Calculated properties

r2SCAN on HSE06 geometries predicts that substitutional zinc in carbon in No. 227 (charge 0, spin 1, about C2v symmetry, nucleus: C with 3 C at 1.48 to 1.51 Å and 1 Zn at 1.78 Å, 2.94 Å from the atom with the most spin, mean of 2 alike) (remark: in a test radical the isotropic part was over 25% off the all-electron value) has an isotropic HFCC for ¹³C of 9.49 MHz and an axial component b of the carbon-13 hyperfine tensor (A∥ = a + 2b) of 8.11 MHz. DD-PBE0 on HSE06 geometries gives silicon-site gold in beta-silicon carbide (3C polytype, charge +1, spin 1, about C1 symmetry, nucleus: C with 3 Si at 1.86 to 1.89 Å and 1 Au at 2.11 Å, 3.46 Å from the atom with the most spin) (remark: the ground state is unsure) an isotropic HFCC for ¹³C of 13.1 MHz, an axial component b of the carbon-13 hyperfine tensor (A∥ = a + 2b) of 14.1 MHz and an integrated spin magnetization in the atom's Voronoi volume of 0.319 electrons.